Computed values

| compound | case | functional | remark | result |
|---|---|---|---|---|
| reaction Al(C2H5)* + H* → Al* + C2H6* on NiAl(110) | - | non-spin-polarized r2SCAN+rVV10//rev-vdW-DF2 | the same calculation in rev-vdW-DF2 missed its lab check; these minima needn't be the lowest | forward activation energy from the local minimum immediately preceding the transition state 1.695 eV; reverse reaction barrier, E$_b$,rev, from the minimum reached by downhill relaxation from the TS to the product side 1.000 eV |
| clean Mo(110) | one impact of a neutral 35 eV Ar atom, perpendicular impact on a slab at 0 K, lateral offsets of 0.87 Å from an uppermost Mo and 0.84 Å from Mo lying 2.1 Å below the top, depth positive below the highest host atom | r2SCAN molecular dynamics | one trajectory, not a mean | projectile depth d(t = 29.3 fs) -0.92 Å; projectile depth d(t = 38.1 fs) -0.79 Å; projectile depth d(t = 59.6 fs) -1.68 Å; projectile depth d(t = 69 fs) -2.29 Å; projectile depth d(t = 78.2 fs) -2.90 Å; projectile depth d(t = 96.6 fs) -4.12 Å |